Calculated properties

Ag₂GeTe₂S in Cmc2₁, orthorhombic was studied in PBE0, where its energy relative to the composition-weighted average of Ag₂GeS₃ and Ag₂GeTe₃ in their Cmc21 forms equals 35.3 meV/atom.